Formula	Symmetry	Functional	Incompressibility [GPa]
SnGe5C6	Cm	PET-OMAD-S (machine-learned potential)	167
BiSbTe3	R3m	LDA	42
monoclinic scandium tantalate	P2$_1$, No. 4	MACE-MPA-0 (machine-learned potential)	203
orthorhombic In$_2$GaAsSb$_2$	Imm2, No. 44	PBE	42
KNa3	Fm-3m	PBEsol	7
tetragonal HfZrCN	P4/mmm, No. 123	PBE	246
tetragonal HfTa$_2$C$_3$	I4/mmm, No. 139	PET-OMAD-S (machine-learned potential)	281
orthorhombic YIn$_2$N$_3$	Cmcm, No. 63	PET-MAD-S 1.6 (machine-learned potential)	139